Calculated properties

Hf2ZrCo4Si4 (Immm) by HSEsol -> electronic density of states near the Fermi level (within about 0.4 eV) 0.419 states/eV per atom
BaAg2Bi2 (No. 67), Au at the Bi position (5-fold site), on 1 of 12 sublattice sites by r²SCAN (remark: doubtful) -> electronic density of states near the Fermi level (within about 0.4 eV) 0.261 states/eV per atom
Mn2Co4PbSb (No. 123) by OFR2 -> electronic density of states near the Fermi level (within about 0.4 eV) 0.338 states/eV per atom, spin polarization P close to the Fermi level 64.20 %, maximum site-projected spin moment 3.506 μ_B
MgCuIn4 (No. 140), neutral Cu monovacancy, 24 atoms per supercell by mBEEF -> electronic density of states near the Fermi level (within about 0.4 eV) 0.337 states/eV per atom